Task: estimate the r2SCAN on HSE06 geometries result for vanadium at the Al position in AlN (aluminum nitride) (charge +1, spin 1/2, about Cs symmetry, nucleus: Al with 4 N at 1.88 to 1.93 Å, 3.13 Å from the atom with the most spin, mean of 2 alike) (remark: sensitive to the k-mesh; the isotropic part lacks core polarization).
Answer: ²⁷Al Fermi contact coupling A_iso 11.2 MHz and axial part b of the aluminum-27 hyperfine interaction (A∥ = A_iso + 2b) 1.19 MHz